Calculated properties

| compound | symmetry | case | method | isotropic ¹⁷O hyperfine coupling a [MHz] | axial ¹⁷O hyperfine coupling b (A∥ = a + 2b) [MHz] | quadrupole coupling eQVzz/h of ¹⁷O [MHz] | net spin on the atom (in its Voronoi cell) [electrons] |
|---|---|---|---|---|---|---|---|
| monoclinic HfO2 | P21/c | Si on Hf's site next to Ta on Hf's site, charge 0, spin 1/2, about C1 symmetry, nucleus: O with 3 Hf at 2.06 to 2.14 Å, 2.72 Å from the atom with the most spin | DD-PBE0 on HSE06 geometries | -32.9 | -3.32 | -0.89 | 0.039 |